Simulation summary

With r²SCAN+rVV10, we obtain for Cs3Y3HfS8 (R-3m) a distance to the next valence band of 0.00 eV.

Calculations on La2O2(SO4) (C2/c, no. 15) with r²SCAN yield a distance to the next valence band of 0.00 eV.

Calculations on NaCa4(BO3)3 (Ama2, no. 40) with r²SCAN yield a distance to the next valence band of 0.01 eV.

Calculations on C14H18N2O4S (P-1, no. 2) with r²SCAN+rVV10 yield a distance to the next valence band of 0.09 eV.